Computed values

* Ta3O7F in Cmmm, (010) surface, 16.0 Å film: EV93 IP 5.11 eV
* tetragonal CsAuBr₃ perovskite in I4/mmm, (100) slab, 7.6 Å slab: WC IP 6.38 eV
* orthorhombic TiVO₄ in Pmc2₁, (110) slab, 10.4 Å slab: PBEsol IP 5.27 eV
* tetragonal CrGeO₄ in I4₁md, (110) slab, 4.4 Å slab: HSEsol (remark: doubtful: this k-mesh is coarse for a metal) IP 8.37 eV
* tetragonal gadolinium cuprate in I4/mmm, (100) slab, 3.9 Å slab: r²SCAN+SOC IP 5.27 eV
* calcium zirconate, (010)-oriented slab, approximately 10 Å thick, indexed in the ordered unit cell, with Zn on the outermost Ca sites: r²SCAN IP 6.19 eV
* orthorhombic KScRu₂O₆ in Imm2, (100) slab, 5.6 Å slab: r²SCAN IP 3.78 eV
* trigonal CsKNa₂Te₂ in P-3m1, (10-10) slab, 13.9 Å slab: AM05 IP 3.65 eV
* Th2S2SeH2, sheet: PBEsol IP 7.13 eV
* tetragonal Cs₂ReFBr₅ in I4mm, (100) slab, 14.9 Å slab: r²SCAN (remark: not the ground state) IP 5.90 eV
* orthorhombic LaCN₂F in Cmcm, (100) slab, 3.8 Å slab: LDA IP 6.64 eV
* PbSnS2 in C2/m, (010) surface, 16.4 Å film: WC (remark: doubtful: the cells may differ in a second way, such as a distortion that only some of them made, so their differences needn't come from the stated change) IP 4.22 eV
* monoclinic In₅Cl₃I₂ in C2/m, (100) slab, 6.3 Å slab: HSE06 IP 5.23 eV
* orthorhombic BiNO₄ in Aem2, nanosheet, 1 layer thick: HSE06+D3 IP 9.36 eV
* Ga3NP2 in I-4m2, (100) surface, 5.5 Å film: PBEsol+D3 IP 4.90 eV
* Ge3SeTe2 in P3m1, (11-20) surface, 6.1 Å film: LDA IP 5.27 eV
* monoclinic K₂HgSeTe in P2₁/m, (010) slab, 9.1 Å slab: LDA IP 4.73 eV
* monoclinic HfZrS₄ in C2/m, nanosheet, 1 layer thick: HISS IP 7.50 eV
* GaAlSe₃, nanosheet: HSE06 IP 6.75 eV
* monoclinic NaO₂Br in P2₁/c, (010) slab, 17.0 Å slab: MS-PBEl IP 4.55 eV
* Cd3Hg2S3Se2 in C2, (100) surface, 4.7 Å film: HSEsol IP 6.42 eV
* La2LuScO6 in P-6m2, (11-20) surface, 7.5 Å film: HISS IP 5.96 eV
* CdZn4Se4Te in Imm2, (010) surface, 6.2 Å film: PBEsol IP 4.98 eV
* cubic V₄GaSe₈, (001) slab, 5.0 Å slab: PBEsol IP 5.03 eV